First-principles data

Within HISS, vanadium replacing Ga in beta-Ga2O3 (4-fold O-coordinated Ga site, mean distance 1.84 Å, total magnetic moment 0 μB for q = +2 and 1 μB for q = +1, metastable configuration for q = +1) (remark: the host also self-traps holes; such values missed their lab check) is found to have a classical (Franck-Condon) emission energy for radiative hole capture at charge +1 of 0.70 eV and an optical ionization energy (vertical) for hole detrapping from charge +2 of 3.59 eV.
C replacing O in monoclinic ZrO2 (P2_1/c) (O_3c site, charge state q = -2) was studied in PBEsol, where its nearest-neighbor C–Zr distance equals 2.03 Å, its C–Zr stretching force constant for the nearest Zr atom equals 13.2 eV/Å², its d(C–Zr) for the 2nd closest Zr atom equals 2.05 Å, its C–Zr stretching force constant for the 2nd nearest Zr atom equals 11.5 eV/Å², its distance between C and its 3rd closest Zr neighbor equals 2.12 Å and its k_stretch(C–Zr) for the 3rd nearest Zr equals 7.6 eV/Å².
Within HSE06 on r2SCAN geometries, an O atom (bonded to 1 Ga and 2 Zn; to 1 Ga and 3 Zn without the defect; 2.71 Å from the defect) at an O vacancy (charge +2; the missing O was bonded to 1 Ga and 2 Zn; nearest metals Zn at 2.2 Å, Zn at 2.3 Å, Ga at 2.7 Å, Ga at 3.1 Å and Zn at 3.3 Å) in amorphous Ga-Zn-O with Ga:Zn = 1:5 (remark: such values missed their lab check; a learned potential made the glass; includes a lasting rearrangement of the glass) is found to have an electric quadrupole coupling constant C_Q of the O-17 nucleus of 4.95 MHz.
A N interstitial in bixbyite In2O3 (Ia-3) (spin magnetic moments of 0 and 1 μB in charge states +3 and +2, respectively) was studied in HISS (remark: such values missed their lab check), where its Franck–Condon shift d_FC in charge state +3, from the geometry of charge state +2 equals 1.54 eV and its Franck–Condon shift d_FC in charge state +2, from the geometry of charge state +3 equals 1.66 eV.